First-principles data

Task: estimate the PBE result for PbHfO2S [P4/mmm] (at 3 GPa).
Answer: unit-cell parameter a 4.104 Å, unit-cell parameter c 5.127 Å, ρ 8.649 g/cm^3, mean nearest-neighbour (NN) spacing 2.324 Å, d_min(S–first shell) 2.564 Å and d_max from S to its first coordination shell 2.902 Å